AlYN₂ [R3̄m, #166] | DFT-PBEsol | ρ: 5.288 g/cc | average nearest-neighbor distance ⟨d_NN⟩: 2.202 Å | unit-cell edge length a: 3.197 Å | cell parameter along the c axis: 15.32 Å | Y-site bond length averaged over the 6 nearest neighbours: 2.341 Å
rock-salt AlSb | DFT-PBEsol | ΔE_f: 0.04 eV/atom; vs observed: AlSb (cubic, F-43m): formation enthalpy -50.2 kJ/mol, or -0.26 eV/atom (298 K)
NbYSe₂Te₂ [P6̄m2, #187] | PBE+D3(BJ) | ρ: 6.306 g/cc | average nearest-neighbor distance ⟨d_NN⟩: 2.811 Å | unit-cell edge length a: 3.855 Å | cell parameter along the c axis: 12.17 Å | Nb-site bond length averaged over the 6 nearest neighbours: 2.823 Å
cubic Na₃SbSe₄, under biaxial strain of +2% in the (001) plane | MACE-MPA-0 (machine-learned potential) (remark: without LO-TO splitting) | highest optical phonon frequency at Γ: 228 cm^-1
TeMoO₆ [P4/mmm, #123], in the unit cell of WMoO₆ | LAK (remark: doubtful) | DOS within ~0.2 eV of E_F: 0.032 states/eV per atom
VO₂(R) | PW91 | DOS within ~0.2 eV of E_F: 0.507 states/eV per atom | spin polarisation in the vicinity of the Fermi level: 99.62 % | largest local spin magnetic moment μ_spin: 1.066 μ_B
NbHfCN [P4/mmm, #123] | PET-MAD-S 1.6 (machine-learned potential) | lowest ω_opt(Γ) (< 0 if imaginary): 135.4 cm^-1
VNbN₂ [P6̄, #174], under biaxial strain of +1.5% in the (0001) plane | DFT-PBE | DOS within ~0.4 eV of E_F: 0.194 states/eV per atom
ZnCdTe₂ [I4̄2d, #122] | Stillinger-Weber (force field) | elastic constant C44: 25.06 GPa | VRH Poisson's ratio: 0.314 | longitudinal acoustic velocity (polycrystalline average): 3.598 km/s | shear sound speed (polycrystalline): 1.874 km/s | Debye temperature derived from elastic moduli: 198.6 K
SnSi₃C₂Ge₂ [Cm, #8], +2% axial strain in the [001] direction | GFN1-xTB (tight binding) | DOS within ~0.2 eV of E_F: 0.081 states/eV per atom | strain energy E_s: 3.013 meV/atom | σ_uniaxial (tensile > 0): 2.756 GPa
Mn₂AsBr [P3m1, #156], at 3 GPa | rVV10 | unit-cell edge length a: 3.827 Å | cell parameter along the c axis: 6.634 Å | ρ: 5.223 g/cc | average nearest-neighbor distance ⟨d_NN⟩: 2.474 Å | shortest Mn–neighbor distance in the first coordination shell: 2.426 Å | longest Mn–neighbour distance in the first coordination sphere: 2.751 Å
MoSSe, 2D sheet, uniaxial strain ε_yy = -0.8%, y in-plane and ⊥ shortest lattice vector | GFN1-xTB (tight binding) | reciprocal of the direction-averaged inverse hole effective mass: 1.490 mₑ | strain energy E_s: 0.490 meV/atom | uniaxial stress as force per unit width (positive for tension): -0.632 N/m
Pt3Cd3Pb2 [Pmm2] | DFT-PBEsol | ρ: 13.70 g/cc | average nearest-neighbor distance ⟨d_NN⟩: 2.818 Å | unit-cell edge length a: 4.302 Å | unit-cell edge length b: 6.018 Å | cell parameter along the c axis: 6.258 Å | Pb-site bond length averaged over the 12 nearest neighbours: 3.206 Å
Sn₂ZnCdO₆ [R3, #146] | DFT (r2SCAN) | theoretical minimum direct energy gap: 2.009 eV
Ge₃SnTi₂O₉ [P4/mmm, #123] | LAK (remark: doubtful: it includes the strain energy of another functional's geometry) | ΔE_f: -1.85 eV/atom
VRb₃F₈ [P6₃mc, #186] | PBE+U | ΔE_f: -2.96 eV/atom
1T-TaSe₂, at 2 GPa | DFT-PBEsol | DOS within ~0.2 eV of E_F: 0.463 states/eV per atom | mean magnitude of the group velocity on the Fermi surface: 6.082 10⁵ m/s
AlGa₂P₃ [P3m1, #156] | DFT-PBEsol | unit-cell edge length a: 3.853 Å | cell parameter along the c axis: 9.434 Å | ρ: 3.550 g/cc | average nearest-neighbor distance ⟨d_NN⟩: 2.357 Å | shortest P–neighbor distance in the first coordination shell: 2.353 Å | longest P–neighbour distance in the first coordination sphere: 2.366 Å
Hg₂CdMg₂S₅ [I4̄m2, #119] | DFT (LDA) | ΔE_f: -0.83 eV/atom
Ga₂In₂Se₃Te [P3m1, #156], sheared by +3.38% between the [112̄0] and [11̄00] axes | DFT (LDA) | theoretical VBM–CBM gap: 0.00 eV
Hf2GeSiO8 [I-4] | SevenNet-l3i5 (machine-learned potential) | elastic constant C44: 72.48 GPa | VRH Poisson's ratio: 0.324 | longitudinal acoustic velocity (polycrystalline average): 6.603 km/s | shear sound speed (polycrystalline): 3.371 km/s | Debye temperature derived from elastic moduli: 518.1 K
SnGe₃Se₄ [Pm, #6] | hybrid DFT (HSE06) | theoretical VBM–CBM gap: 1.06 eV
NdMnB4 [Pbam] | DFT-PBE | volume: 10.2 A^3/atom
SrPt3O6 [Cmmm] | MACE-MPA-0 (machine-learned potential) | bulk modulus B: 166 GPa